r²SCAN predicts that Sn at the Te position in NiAs-type magnesium telluride (space group P6$_{3}$/mmc, no. 194) (1 in 36) has a lattice parameter a of 4.203 Å, a length of lattice vector c of 6.902 Å, an average distance from the impurity site to the 6 nearest atoms of 3.011 Å and a volumetric strain based on volume per atom of 0.237 %.